compound & symmetry & case & theory & ground-state Bader charge of Al [e] & Al Bader charge variation ΔQ with respect to the perfect lattice [e] \\
\hline
α-alumina & R-3c, No. 167 & C-for-Al substitution neighboring the O self-interstitial (C_Al–Oᵢ), charge -3, atom: Al with 5 O at 1.76 to 2.27 Å and 1 C at 1.86 Å, 1.9 Å from the defect & DFT-r2SCAN & 2.47 & -0.04 \\
aluminum nitride (AlN) & - & S-for-N substitution (SN), charge +1, atom: Al with 3 N at 1.85 Å and 1 S at 2.26 Å, 2.3 Å from the defect & DFT-r2SCAN & 2.39 & -0.01 \\